Calculated properties

Crystal	Space group	Case	Theory	Result	expt.
CaThSi2	C2/c	(22-1) surface plane	r2SCAN	vacuum work function 3.34 eV	-
Ta2V2WMo2As2	I4/mmm	-	r2SCAN+rVV10	formation energy -0.28 eV/atom	-
La2BiS	R-3m	-	r2SCAN+rVV10	volume 30.5 A^3/atom	-
chalcopyrite CuInTe2	-	-	HSEsol	formation energy -0.40 eV/atom	formation enthalpy = -107.1 kJ/mol